Calculated properties

Q: What does HSE06 on r2SCAN geometries give for the 24 Zn atoms in amorphous mixed oxide of indium, gallium and zinc in the atomic proportions 1:3:2 (undefected host, quenched structure no. 6) (remark: such values missed their lab check; a learned potential made the glass)?
A: The mean size of the quadrupole coupling C_Q of ⁶⁷Zn (over all) is 22.7 MHz, the mean size of the quadrupole coupling C_Q of ⁶⁷Zn (over the 15 bonded to 4 O) is 24.3 MHz and the mean size of the quadrupole coupling C_Q of ⁶⁷Zn (over the 9 bonded to 5 O) is 20.2 MHz.

Q: What does DD-r2SCAN give for a nearest-neighbor Ge_Si–V_O pair in α-quartz silica (P3_221) (spin state with total moment 0 μB for defect charge +2 and 1 μB for defect charge +1) (remark: one charge is never the lowest (negative U); an unsure charge correction)?
A: The transition level above valence band (+2/+1) is 3.87 eV and the transition level below conduction band (+2/+1) is 6.71 eV.